DFT results

Task: estimate the r²SCAN result for Ru2TaY [P4/mmm].
Answer: minimum Ta–Ru interatomic distance 2.72 Å and minimum Y–Ru interatomic distance 2.97 Å

Task: estimate the r²SCAN result for AgHfSc [C2/m].
Answer: unscreened Drude plasma energy 2.56 eV, lowest of the three principal unscreened plasma energies 2.20 eV, energy of the lowest plasmon mode 12.83 eV, −ε′/ε″ (633 nm) 0.25, solar absorptivity of the opaque material 41 % and VLT (10 nm film) 25 %